{"compound": "HBr(ads) → Br(ads) + H(ads) on Mo(110) with 6.2 Br atoms per nm² preadsorbed", "system": "1.12 nm² cell", "method": "rev-vdW-DF2", "remark": "this method missed its lab check on clean surfaces' barriers; the saddle is mainly another motion than the bond's breaking; the clean surface's value is doubtful", "coverage-induced shift of the transition-state energy from its clean-surface value, both relative to the gas phase [eV]": 0.04}
{"compound": "reaction Ru(EtCp)2* + O* → Ru(EtCp)* + cyclo[C(CH2CH3)(O)CHCHCHCH]* on Ru(0001) precovered with 5.0 O per nm²", "system": "1.59 nm² cell", "method": "r²SCAN+rVV10//rev-vdW-DF2", "remark": "the same calculation in rev-vdW-DF2 missed its lab check on clean surfaces' barriers; the clean surface's value is doubtful; DFT didn't follow the whole path; the clean surface's cell may differ in width; it binds differently on the clean surface", "coverage-induced shift of the transition-state energy from its clean-surface value, both relative to the gas phase [eV]": 1.68}
{"compound": "reaction Ni(acac)2* → Ni(CH3C(O)CC(CH3)O)(acac)* + H* on Al/Ni-terminated NiAl(110) precovered with 12.2 Al per nm²", "system": "1.64 nm² cell, acac: acetylacetonate", "method": "r²SCAN+rVV10//rev-vdW-DF2", "remark": "the same calculation in rev-vdW-DF2 missed its lab check on clean surfaces' barriers; it binds differently on the clean surface", "coverage-induced shift of the transition-state energy from its clean-surface value, both relative to the gas phase [eV]": -1.98}
{"compound": "reaction Rh(acac)(cod)* → Rh(cyclo[CH2CH2CHCHCH2CHCHCH])(acac)* + H* on Rh(111) precovered with 10.2 Si per nm²", "system": "1.57 nm² cell, acac: acetylacetonate, cod: 1,5-cyclooctadiene", "method": "rev-vdW-DF2", "remark": "this method missed its lab check on clean surfaces' barriers; the barrier may be far too high, as the path may not begin at the reactant's lowest pose; the surface itself rearranges; only an estimate, as no saddle converged; it binds differently on the clean surface", "coverage-induced shift of the transition-state energy from its clean-surface value, both relative to the gas phase [eV]": -0.40}
{"compound": "reaction Ti(N(CH3)2)4* → Ti(CH3NCH2)(N(CH3)2)3* + H* on Si-terminated C54-TiSi2(111) precovered with 8.8 Si per nm²", "system": "1.82 nm² cell", "method": "optB88-vdW//rev-vdW-DF2", "remark": "the same calculation in rev-vdW-DF2 missed its lab check on clean surfaces' barriers; the barrier may be far too high, as the path may not begin at the reactant's lowest pose; the search may have missed a lower arrangement of the layer; the clean surface was searched harder than the layer; it binds differently on the clean surface", "coverage-induced shift of the transition-state energy from its clean-surface value, both relative to the gas phase [eV]": 0.13}
{"compound": "reaction Cu(hfac)2* → Cu(hfac)* + hfac* on Al-terminated θ-CuAl2(001) precovered with 15.9 Al per nm²", "system": "1.83 nm² cell, hfac: hexafluoroacetylacetonate", "method": "rev-vdW-DF2", "remark": "this method missed its lab check on clean surfaces' barriers; it binds differently on the clean surface", "coverage-induced shift of the transition-state energy from its clean-surface value, both relative to the gas phase [eV]": 1.24}
{"compound": "reaction IrF* → Ir* + F* on Ir(211) precovered with 7.3 CO per nm²", "system": "1.09 nm² cell", "method": "r²SCAN+rVV10//rev-vdW-DF2", "remark": "the same calculation in rev-vdW-DF2 missed its lab check on clean surfaces' barriers; the layer has a lower arrangement that the search missed", "coverage-induced shift of the transition-state energy from its clean-surface value, both relative to the gas phase [eV]": 0.51}
{"compound": "the reaction MoF6* → MoF5* + F* on Si-terminated tetragonal MoSi2(112) precovered with 9.7 F per nm²", "system": "1.24 nm² cell", "method": "rev-vdW-DF2", "remark": "this method missed its lab check on clean surfaces' barriers; the barrier may be too high, as the path starts above the reactants' lowest state; the surface itself rearranges; the layer rearranges into a higher form than its reference, and a lower one may exist; may include a further rebuilding of the surface; the clean surface's value is doubtful", "coverage-induced shift of the transition-state energy from its clean-surface value, both relative to the gas phase [eV]": 1.74}